Formula  Case  Functional  Remark  Adsorption energy (negative if bound) [eV]
TaCl5 adsorbed on Si(100)-(2×1), with one NH2 and one H on each dimer, and every NH2 on the same side of the row  coverage 0.85 per nm², intact  RPBE-D3//r²SCAN+rVV10  not checked against measurements  -1.50
aniline adsorbed on α-cristobalite SiO2(101) with 4.9 Si-CH3 per nm²  molecularly adsorbed at 0.61 per nm²  RPA@PBEsol//r²SCAN+rVV10  not checked against measurements  -0.38
GaEt3 adsorbed on amorphous HfO2 with 6.7 OH per nm²  molecularly adsorbed at 0.84 per nm²  RPBE-D3//r²SCAN+rVV10  not checked against measurements; one small patch, and a learned potential made the glass  -1.20